formula	symmetry	case	theory	remark	ionization potential (IP) [eV]	lab value
ordered Ge0.25Si0.75	Pmc21	(010) facet, H-passivated thin film, t = 20.1 Å	PBEsol	-	4.3	-
brookite (titanium dioxide)	-	(010) facet, 9.2 Å slab	r²SCAN	-	8.3	TiO2 (phase not stated): ionisation energy = 7.3 eV
ordered In0.5Ga0.5N	-	film with its surfaces parallel to the (11-20) planes, slab thickness of about 8 Å, surface indexed in the ordered cell	LDA	-	5.7	-
ordered AlP0.25As0.75	Cm	(010) facet, 6.0 Å slab	HSE06@PBE	-	5.9	-
hexagonal cadmium sulphide	-	(10-10) facet, 7.2 Å slab	PBE0@PBE	-	6.9	CdS (P63mc): ionisation energy = 7.21 eV
monoclinic LaTaO4	P21/c	(001) surface, 11.4 Å film	LDA	-	5.9	-
tetragonal gamma-lithium aluminum oxide	-	(001) facet, 6.3 Å slab	HSE06@PBE	-	7.7	-
B1 magnesium oxide	-	(001) facet, 12.5 Å slab	HSE06@PBE	-	6.5	MgO (Fm-3m): ionisation energy = 9.1 eV (UPS)
Ga4TeS3	-	sheet	PBE	doubtful	5.6	-
InGa2N3	Cm	(010) facet, 10.0 Å slab	PBE+D3(BJ)	-	5.2	-
ordered Hg0.8Zn0.2S	R3m	(11-20) facet, 8.3 Å slab	PBE	-	5.7	-
silicon	Ia-3	(110) facet, H-passivated thin film, t = 7.0 Å	rSCAN	-	4.9	-